Simulation summary

compound; case; theory; remark; adsorbate–surface Xe–Hf bond length [angstrom]; Δz above the uppermost heavy atom of the adsorbate-free surface [angstrom]
clean (-111)-oriented monoclinic HfO2 surface; Xe atom (bonded to Hf of the surface) of reacted XeF2 (split into Xe (on Hf) and 2 × F (on Hf)), coverage 0.76 per nm²; r2SCAN+rVV10; other products may be lower; 3.29; 2.0